Simulation summary

Crystal	Space group	System	Functional	Result
RuSb<sub>16</sub>Si<sub>16</sub>Te<sub>47</sub>	P1	-	r2SCAN+rVV10	crystal density 5.61 g/cm³; energy relative to competing phases 42 meV atom⁻¹; cohesive energy E<sub>c</sub> 3.19 eV/atom; D(E<sub>F</sub>) 0.16 per eV per atom
Li5RhZn2	R-3m	-	DFT-r2SCAN	formation energy per atom -0.20 eV/atom
AuErSe<sub>3</sub>Sr	Cmcm	-	r2SCAN+rVV10	formation energy per atom -1.68 eV/atom
Er2FeSi2	C2/m	-	DFT-r2SCAN	formation energy per atom -0.72 eV/atom
LiNiScSn	F-43m	-	r2SCAN, with faces that a learned potential relaxed and DFT didn't	E<sub>form</sub> of a 5 nm particle from MLFF-relaxed slabs not re-relaxed in DFT -0.445 eV/atom
BiOSc<sub>2</sub>	P4/nmm	-	r2SCAN+rVV10	formation energy per atom -2.05 eV/atom
YSn2	Cmcm	(131) surface	DFT-r2SCAN	work function 3.85 eV
BiSb<sub>2</sub>	P-3m1	neutral bismuth vacancy	r2SCAN+rVV10	vacancy-induced Δμ<sub>tot</sub> 0.00 μB
Rb<sub>2</sub>Te<sub>2</sub>	P-62m	-	r2SCAN+rVV10	formation energy per atom -1.00 eV/atom
CSbTi<sub>3</sub>	Cmcm	-	DFT-r2SCAN	crystal density 6.02 g/cm³; energy relative to competing phases -27 meV atom⁻¹; cohesive energy E<sub>c</sub> 5.60 eV/atom; D(E<sub>F</sub>) 0.56 per eV per atom
Pt<sub>3</sub>Sc<sub>2</sub>Ti	P4/mmm	-	DFT-r2SCAN	bulk elastic modulus 157 GPa
Lu17Al6MoO36	P1	-	DFT-r2SCAN	V/N 12.3 A^3/atom
(103) Ru<sub>2</sub>YZr surface	P4/mmm	-	DFT-PBEsol	surface energy per unit area 2.15 J/m²
Cr<sub>2</sub>GaMn<sub>3</sub>	P4/mmm	-	DFT-r2SCAN	formation energy per atom -0.06 eV/atom
AlAs<sub>4</sub>In<sub>3</sub>	P-43m	interstitial sulfur atom	the study of a defect (r2SCAN+rVV10, against HSE06's band edges)	energy of formation of the defect with the Fermi energy at the gap centre, in the growth limit that favours it 2.18 eV
Pt<sub>4</sub>Tm<sub>3</sub>	R-3	-	DFT-r2SCAN	V/N 19.5 A^3/atom
GdRu2Si2	I4/mmm	-	DFT-r2SCAN	crystal density 8.25 g/cm³; energy relative to competing phases -163 meV atom⁻¹; cohesive energy E<sub>c</sub> 6.13 eV/atom; D(E<sub>F</sub>) 0.46 per eV per atom
Sr2Hf3O8	C2/m	-	r2SCAN+rVV10	crystal density 7.14 g/cm³; energy relative to competing phases 89 meV atom⁻¹; cohesive energy E<sub>c</sub> 7.26 eV/atom
Li<sub>4</sub>O<sub>16</sub>Ti<sub>7</sub>	Pnnm	-	r2SCAN+U	bulk elastic modulus 95 GPa
BiMg4Al3Cr4S16	P2/m	-	DFT-r2SCAN	shear elastic modulus 35 GPa; E 91 GPa
Ba<sub>8</sub>K<sub>2</sub>O<sub>10</sub>	P1	neutral oxygen vacancy	r2SCAN+rVV10	vacancy-induced Δμ<sub>tot</sub> 0.00 μB
Cu<sub>7</sub>Ge	Fm-3m	interstitial oxygen atom	DFT-PBEsol	lattice volume expansion due to a single oxygen interstitial 11.4 Å^3; O-induced change in net cell magnetic moment (one atom added) 0.00 μB
Ni<sub>2</sub>O<sub>5</sub>Zn	C2/m	-	DFT-r2SCAN	elongation of the equilibrium crystal shape 1.06; equilibrium morphology flatness 1.551; percentage area of the main crystallographic form in the equilibrium habit 43 %; mean surface energy of the equilibrium morphology 0.66 J/m²; formation energy E<sub>f</sub> of 5 nm NPs -0.917 eV/atom; ECS sphericity 0.82
MgHgO2	R-3m	-	DFT-HSE06	computed bandgap energy 1.08 eV